First-principles data

ωB97X-D3(BJ) gives the transition state of the gas-phase protolysis MnCp2 + PH3 → Mn(PH2)Cp + CpH (sextet path) a Mn-C distance (breaking bond) of 2.55 Å, a Mn-C Mayer bond order (breaking bond) of 0.57, a H-P distance (breaking bond) of 1.76 Å, a H-P Mayer bond order (breaking bond) of 0.43, a Mn-P distance (forming bond) of 2.43 Å and a Mn-P Mayer bond order (forming bond) of 0.74.